Li2TlInS4 [#82]
functional: r2SCAN
calculated least direct gap: 1.98 eV
calculated band gap with spin-orbit coupling: 1.97 eV

KScMo2O8 (potassium scandium molybdate) [#164]
functional: HSE06
calculated least direct gap: 5.19 eV
calculated band gap with spin-orbit coupling: 5.17 eV

C8H5KO4 [#29]
functional: r2SCAN+rVV10
calculated least direct gap: 3.75 eV

Ba5P3H [#193]
functional: HSE06
calculated least direct gap: 1.26 eV
calculated band gap with spin-orbit coupling: 1.27 eV

Ca2MnWN4 [Pmn21]
functional: HSE06
calculated least direct gap: 3.14 eV
calculated band gap with spin-orbit coupling: 3.02 eV

Gd2P3N7 [#113]
functional: r2SCAN
calculated least direct gap: 3.69 eV

RhTeI [#12]
functional: HSE06
calculated least direct gap: 1.32 eV
calculated band gap with spin-orbit coupling: 0.80 eV
calculated least direct gap with spin-orbit coupling: 1.22 eV

CsMoCl6 [#160]
functional: HSE06
calculated least direct gap: 1.50 eV

LiBiNiF6 [#102]
functional: HSE06
calculated least direct gap: 5.83 eV
calculated band gap with spin-orbit coupling: 5.24 eV

SmZn3P3 [#194]
functional: HSE06
remark: 4f levels left out
calculated least direct gap: 1.79 eV

RbYVBr6 [#163]
functional: HSE06
calculated least direct gap: 4.12 eV

K2PbCr2O8 [#166]
functional: GW (G0W0@r2SCAN)
calculated least direct gap: 4.70 eV
quasiparticle weight at valence top: 0.74
quasiparticle weight at conduction bottom: 0.74
calculated band gap with spin-orbit coupling: 4.36 eV
calculated least direct gap with spin-orbit coupling: 4.51 eV